Calculated properties

## orthorhombic inverse perovskite Sr3SiO, (100) slab, 2 Sr termination above Si
r²SCAN+rVV10 results
energy separation of unfilled surface states below the conduction-band bottom: 0.37 eV
directionally averaged tensile surface stress: 0.8 N/m